With r²SCAN, we obtain for Pd$_{3}$PtMg$_{2}$ (Cmmm) (ε$_{biax}$ = +2.25% in the (001) plane, all other strains zero) an average distance from each atom to its closest neighbor of 2.749 Å, a minimum distance from Pd to its nearest neighbors of 2.706 Å and a largest Pd–ligand distance in the first coordination shell of 2.944 Å. Calculations on MoO$_{3}$ (Cmcm) (ε$_{biax}$ = +1.6% in the (100) plane, all other strains zero) with r²SCAN+rVV10 yield an average distance from each atom to its closest neighbor of 1.798 Å, a minimum distance from O to its nearest neighbors of 1.668 Å and a largest O–ligand distance in the first coordination shell of 1.957 Å. With HSE06+D3, we obtain for Bi$_{3}$SbSeTe$_{5}$ (Pm) (ε$_{biax}$ = +1% in the (001) plane, all other strains zero) an average distance from each atom to its closest neighbor of 3.016 Å, a minimum distance from Sb to its nearest neighbors of 2.934 Å and a largest Sb–ligand distance in the first coordination shell of 3.192 Å. With r²SCAN, we obtain for face-centered cubic Ir (applied [110]–[001] shear of +4.5%) an average distance from each atom to its closest neighbor of 2.681 Å, a minimum distance from Ir to its nearest neighbors of 2.681 Å and a largest Ir–ligand distance in the first coordination shell of 2.767 Å. Calculations on VNbN$_{2}$ (Pmm2) (uniaxial ε_[010] = +1.5%, ε$_{⊥}$ = 0) with r²SCAN yield an average distance from each atom to its closest neighbor of 2.138 Å, a minimum distance from N to its nearest neighbors of 2.112 Å and a largest N–ligand distance in the first coordination shell of 2.190 Å. With r²SCAN, we obtain for Sn$_{4}$Ag$_{3}$ZnBa$_{2}$ (P$\bar{4}$m2) (in the Ba$_{2}$MgAg$_{3}$Sn$_{4}$ lattice) an average distance from each atom to its closest neighbor of 3.008 Å and an average nearest-neighbor distance at the 4-coordinate Zn site of 2.821 Å. With HSE06, we obtain for CaSbO$_{3}$ (R$\bar{3}$) (applied [11$\bar{2}$0]–[0001] shear of +4.5%) an average distance from each atom to its closest neighbor of 2.082 Å, a minimum distance from Ca to its nearest neighbors of 2.311 Å and a largest Ca–ligand distance in the first coordination shell of 2.599 Å. Calculations on TeAsI (P21/m) (+2.4% biaxial strain in the (100) plane, other dimensions held) with HSE06+D3 yield an average distance from each atom to its closest neighbor of 2.797 Å, a minimum distance from As to its nearest neighbors of 2.678 Å and a largest As–ligand distance in the first coordination shell of 3.276 Å. Calculations on SnTi$_{4}$S$_{10}$ (C2/m) (in the Hf$_{4}$SnS$_{10}$ lattice) with r²SCAN+D3(BJ) yield an average distance from each atom to its closest neighbor of 2.428 Å and an average nearest-neighbor distance at the 6-coordinate Ti site of 2.472 Å. With r²SCAN, we obtain for Al$_{4}$MgLi$_{3}$ (P$\bar{4}$m2) (in the Li$_{3}$MgIn$_{4}$ lattice) an average distance from each atom to its closest neighbor of 3.011 Å and an average nearest-neighbor distance at the 10-coordinate Al site of 3.057 Å. Calculations on Sc$_{2}$Ge$_{2}$O$_{7}$ (C2/m) (in the Sc$_{2}$Si$_{2}$O$_{7}$ lattice) with r²SCAN yield an average distance from each atom to its closest neighbor of 1.777 Å and an average nearest-neighbor distance at the 4-coordinate Ge site of 1.721 Å. Calculations on AuCrZr$_{2}$ (P4/mmm) (in the Zr$_{2}$MoAu lattice) with r²SCAN yield an average distance from each atom to its closest neighbor of 2.886 Å and an average nearest-neighbor distance at the 8-coordinate Cr site of 2.847 Å.